DFT results

compound, system, method, remark, result
"vacancy-compensated Y-doped HfO2 (monoclinic, P21/c) with 6.25% Y on cation sites and 1.56% vacancies on O sites", "clamped to the polar phase's (001) plane at -2% biaxial strain, in its own lowest orientation, one quasi-random Hf30Y2O63 cell", r²SCAN, not checked against measurements, calculated band gap (counting any defect levels) 4.09 eV
Sr-substituted polar orthorhombic Hf0.5Zr0.5O2 with Sr on 3.12% of cation sites and 1.56% of the O sites vacant to compensate it, "clamped to the polar phase's (001) plane at 0% biaxial strain, in its own lowest orientation, one quasi-random Zr16Hf15SrO63 cell", HSE06 on r2SCAN+rVV10 geometries, not checked against measurements, calculated band gap (counting any defect levels) 5.16 eV
Pr-substituted polar orthorhombic Hf0.5Zr0.5O2 with Pr on 18.8% of cation sites and 4.69% of the O sites vacant to compensate it, "stress-free, one quasi-random Hf13Zr13Pr6O61 cell", HSE06 on r2SCAN+rVV10 geometries, not checked against measurements; the polar phase is strongly distorted; 4f levels left out, calculated band gap (counting any defect levels) 5.17 eV
rock-salt MgO with 4 Cd for Mg in 16 formula units, "one quasi-random cell, stress-free, space group P1", LDA, not checked against measurements, calculated band gap 2.06 eV